Computed values

Q: What does ωB97M-V//ωB97X-D3(BJ) give for gaseous Ru(allyl)Cl(CO)3 (name: (allyl)tricarbonylchlororuthenium) (remark: not checked against measurements)?
A: The ionization energy without geometry relaxation is 9.23 eV, the adiabatic IE is 8.42 eV, the adiabatic electron affinity including structural rearrangement of the anion is 1.05 eV and the VDE of the anion after isomerisation is 2.69 eV.

Task: estimate the ωB97X-D3(BJ) result for the reactant complex (RC) for the ligand-exchange reaction MoO$_{2}$F$_{2}$ + Al(CH$_{3}$)$_{2}$Cl → MoO$_{2}$ClF + Al(CH$_{3}$)$_{2}$F in the gas phase (singlet).
Answer: S − S(separated reactants) at 298 K and 1 bar -178.3 J/(mol K), additional inter-reactant O–Al bond distance 1.88 Å, O–Al Mayer BO (additional inter-reactant bond) 0.57 and Hirshfeld group charge Q of the atoms originating from the first reactant 0.00 e

Task: estimate the HSE06 result for wurtzite ZnO with Li on 16.7% of the cation sites and B on 16.7% of the cation sites (stress-free, one quasi-random Zn32Li8B8O48 cell) (remark: not checked against measurements).
Answer: lattice parameter a 3.161 Å and lattice parameter c 5.041 Å

Q: What does PBEsol ΔSCF on r²SCAN+rVV10 geometries give for a Cl atom (in Cl2Hf; bonded to Hf, and to Hf of the surface) of the adsorbed product of the step O-H* + O-HfCl3* → (O)2HfCl2* + HCl (earlier: HfCl4 binds at O-H and loses Cl as HCl) on hydroxylated monoclinic HfO2(-111), with 2.3 terminal OH and 2.3 bridging OH per nm² (coverage 0.76 per nm²) (remark: not checked against measurements; the product may have lower forms)?
A: The Cl 2p3/2 BE shift (reference: Cl attached to Hf in HfCl$_{4}$ vapor) is -1.54 eV.